[DFT-PBEsol] Au3NiLa2Ge4 in No. 115: average DOS within approximately ±0.4 eV of the Fermi level = 0.474 states/eV per atom